| Formula | Space group | Case | Method | Remark | Result |
|---|---|---|---|---|---|
| HfNb₃N₄ | Pmm2, #25 | - | DFT-PBEsol | - | electron-phonon resistivity at 300 K 30 μΩ cm |
| stannite Cu2HgSiTe4 | I-42m | - | DFT (LDA) | - | average volume per atom 27 A^3/atom |
| HfRuFeAl | F4̄3m, #216 | - | PET-OMat-S (machine-learned potential) | - | Hill shear modulus 78.29 GPa; modulus of elasticity (Hill average) 203.8 GPa; C11 270.9 GPa; C12 121.7 GPa; C44 80.85 GPa; Poisson's ratio from the Hill-averaged bulk and shear moduli 0.302 |
| La₆BiS₁₂ | R3̄, #148 | - | DFT-HSE06 | - | enthalpy of formation -1.8 eV/atom |
| TiSiO₄ | Cmmm, #65 | - | DFT-PBEsol | - | bulk modulus 256 GPa |
| BiSb₃S₄F₄ | Pm, #6 | - | DFT (LDA) | doubtful: the cell and its end members may not have kept one structure | energy relative to the composition-weighted average of BiSF and SbSF in their Pnma forms 2.084 meV per atom |
| CdMg₄S₄Se | I4̄m2, #119 | -1.5% biaxial strain in the (110) plane | PET-OMat-S (machine-learned potential) | - | average volume per atom 24 A^3/atom |
| Hf₄SnPbAs₆ | I4̄2m, #121 | - | rMS-RPBEl | - | DOS near EF (about ±0.4 eV) 0.395 states/eV per atom |
| Ti3Mo5 | P4mm | - | PET-MAD-S 1.6 (machine-learned potential) | - | lowest optical phonon frequency at Γ (imaginary shown as negative) 65.73 cm⁻¹ |
| TaW₂S₄ | C2/m, #12 | - | DFT-HSE06 | - | bulk modulus 153 GPa |
| Ti₂Cr₂CN | Imma, #74 | - | r²SCAN+rVV10 | - | enthalpy of formation -0.9 eV/atom |
| Rb₂CsTeH | P4/mmm, #123 | - | DFT-r2SCAN | - | hole eff. mass (directional harmonic avg.) 0.755 m0 |
| KAgTl2O2 | Cm | - | DFT-r2SCAN | - | enthalpy of formation -0.7 eV/atom |
| BaCa3Pb8 | R32 | - | r²SCAN+rVV10+SOC | - | DOS near EF (about ±0.4 eV) 0.427 states/eV per atom |
| Nb₄Rh₄Sn₃Sb | P4̄3m, #215 | - | SOGGA | - | average volume per atom 19 A^3/atom |
| ZrTiSnSe6 | P3m1 | +0.5% uniaxial strain along [0001] | rVV10 | - | theoretical band-gap energy 0.0 eV |
| Ba₂CaTe₃ | P3̄m1, #164 | - | PET-OMat-S (machine-learned potential) | - | C44 24.38 GPa; Poisson's ratio from the Hill-averaged bulk and shear moduli 0.255; vL (polycrystal) 3.381 km/s; polycrystalline shear wave velocity 1.938 km/s; Debye temperature from elastic wave velocities 186.8 K |
| SrGa₄O₇ | C2/c, #15 | -0.75% uniaxial strain along [010] | DFT-HSE06 | - | theoretical minimum direct band gap 4.414 eV |
| CoC2N2SeS | Cm | - | r²SCAN+rVV10 | - | crystallographic density Dx 3.111 g/cm3; mean NN distance 1.437 Å; unit cell dimension a 10.65 Å; unit cell dimension b 3.753 Å; unit cell dimension c 6.066 Å; conventional unit cell angle β 102.1 degrees |
| titanite-type CaGe₂O₅ | C2/c, #15 | - | SOGGA11-X | - | theoretical minimum direct band gap 6.840 eV |
| BaSrZnAs₂ | Cmc2₁, #36 | - | DFT-PBEsol | - | average volume per atom 28 A^3/atom |
| IrPt₇ | Fm3̄m, #225 | - | HSE03 | - | DOS near EF (about ±0.2 eV) 1.312 states/eV per atom |
| LaCo₂BGe | I4mm, #107 | - | PBEsol+DMFT | - | largest long-lived d-shell local moment in the paramagnetic state 0.090 μ_B; largest unscreened (instantaneous) d-shell local moment 1.417 μ_B; effective mass enhancement 1.195 |
| BaIn4Ge2Si | P4/mmm | - | SG4 | doubtful: it includes the strain energy of another functional's geometry | enthalpy of formation -0.1 eV/atom |